Simulation summary

We ran r2SCAN meta-GGA on Sb6O7(SO4)2 (space group Ccc2) and found that its high-frequency dielectric constant is 4.00, its ionic permittivity is 19.8, its refr. index is 2.00, its birefringence is 0.091, its reflectance R (hν < Eg) is 0.111 and its high-frequency polarizability α∞ is 40.7 Å³ per formula unit.

When MoO3 (space group R3c) is calculated with r2SCAN meta-GGA, the high-frequency dielectric constant is 5.23, the ionic permittivity is 14.7, the refr. index is 2.29, the birefringence is 0.235, the reflectance R (hν < Eg) is 0.153 and the high-frequency polarizability α∞ is 7.52 Å³ per formula unit. As measured, MoO3 (Pnma) has an electronic permittivity of 5.31 and a refractive index of 2.3.

When InBi3Se6 (space group R3m) is calculated with r2SCAN and r2SCAN+rVV10, the high-frequency dielectric constant is 14.0, the ionic permittivity is 36.2, the refr. index is 3.74, the birefringence is 0.704, the reflectance R (hν < Eg) is 0.334 and the high-frequency polarizability α∞ is 54.5 Å³ per formula unit.

When KHgF3 (space group Pm-3m) is calculated with r2SCAN meta-GGA (remark: has imaginary modes), the high-frequency dielectric constant is 2.67, the refr. index is 1.63, the birefringence is 0.000, the reflectance R (hν < Eg) is 0.058, the high-frequency polarizability α∞ is 7.86 Å³ per formula unit and the max. polar LO freq. is 464 1/cm.

When CuYSrTe2Se (space group Cmcm) is calculated with HSE06 hybrid DFT, the high-frequency dielectric constant is 7.57, the refr. index is 2.75, the birefringence is 0.088, the reflectance R (hν < Eg) is 0.218 and the high-frequency polarizability α∞ is 26.8 Å³ per formula unit.

When CoCs3Cl5 (space group I4/mcm) is calculated with HSE06 hybrid DFT, the high-frequency dielectric constant is 2.62, the refr. index is 1.62, the birefringence is 0.005, the reflectance R (hν < Eg) is 0.056 and the high-frequency polarizability α∞ is 25.0 Å³ per formula unit.

When Zn2SiO5 (space group Imm2) is calculated with HSE06 hybrid DFT, the high-frequency dielectric constant is 2.61, the refr. index is 1.62, the birefringence is 0.066, the reflectance R (hν < Eg) is 0.055 and the high-frequency polarizability α∞ is 9.05 Å³ per formula unit.

We ran HSE06 hybrid DFT on alluaudite-type AgMn3H2As3O12 and found that its high-frequency dielectric constant is 3.28, its refr. index is 1.81, its birefringence is 0.032, its reflectance R (hν < Eg) is 0.083 and its high-frequency polarizability α∞ is 25.7 Å³ per formula unit.

We ran HSE06 hybrid DFT on PbO (space group Pnma) and found that its high-frequency dielectric constant is 6.28, its refr. index is 2.51, its birefringence is 0.206, its reflectance R (hν < Eg) is 0.185 and its high-frequency polarizability α∞ is 5.72 Å³ per formula unit. In the lab, PbO (massicot, Pbcm) shows a size of the birefringence of 0.2. In the lab, PbO (phase not stated) shows a refractive index of 2.51 (at 590 nm).

When C6H15NO8 (space group P21) is calculated with r2SCAN and r2SCAN+rVV10, the high-frequency dielectric constant is 2.40, the ionic permittivity is 1.99, the refr. index is 1.55, the birefringence is 0.081, the reflectance R (hν < Eg) is 0.046 and the high-frequency polarizability α∞ is 18.0 Å³ per formula unit.

When BiAsO4 (space group P21/c) is calculated with r2SCAN meta-GGA, the high-frequency dielectric constant is 4.55, the ionic permittivity is 37.8, the refr. index is 2.13, the birefringence is 0.074, the reflectance R (hν < Eg) is 0.131 and the high-frequency polarizability α∞ is 10.5 Å³ per formula unit. In experiments on it, the refractive index is 2.2 (rooseveltite, at 589 nm).

When TaLaSr2N4 (space group Pmn21) is calculated with r2SCAN meta-GGA, the high-frequency dielectric constant is 5.32, the ionic permittivity is 7.87, the refr. index is 2.31, the birefringence is 0.133, the reflectance R (hν < Eg) is 0.156 and the high-frequency polarizability α∞ is 22.0 Å³ per formula unit.